{"compound": "tetragonal Rb2N3I(100)", "space_group": "P4/mbm, #127", "system": "6.2 Å thick film", "method": "HSE06", "specific surface energy [J/m^2]": 0.13}
{"compound": "tetragonal AgIn3P2Te2", "space_group": "P-4m2, #115", "method": "MS-PBEl", "formation enthalpy [eV atom⁻¹]": -0.23}
{"compound": "monoclinic ordered Sr0.2Ca0.8S(100)", "space_group": "C2/m, #12", "system": "17.5 Å thick film", "method": "HSE06", "computed smallest valence-to-conduction band gap at the same k-point [eV]": 2.205}
{"compound": "AuAsTe", "space_group": "Cm", "system": "(010) surface, 10.0 Å film", "method": "PET-OMAD-S (machine-learned potential)", "specific surface energy [J/m^2]": 0.82}
{"compound": "orthorhombic K2AgAuSe2", "space_group": "Amm2, #38", "method": "r2SCAN", "remark": "doubtful: the gap is so narrow that the bands may be crossed or inverted", "computed band gap Eg [eV]": 0.12}
{"compound": "NaTlO2", "space_group": "I41/amd", "system": "Hg substituting for Na, 1 in 8", "method": "PBEsol+D3(BJ)", "remark": "doubtful: it includes the strain energy of another functional's geometry", "ΔE_sub [eV]": 2.83}
{"compound": "monoclinic TaNbAsP(010)", "space_group": "Cm, #8", "system": "8.4 Å thick film", "method": "PBEsol", "vacuum work function [eV]": 4.58}
{"compound": "monoclinic K2YSbS4", "space_group": "P2/m, #10", "system": "neutral Sb-on-S antisite (next to 2 Sb and 1 Y), 32-atom supercell", "method": "r2SCAN", "mean outward NN displacement Δr around the defect [Å]": 0.006, "greatest distance moved by any host atom [Å]": 0.248}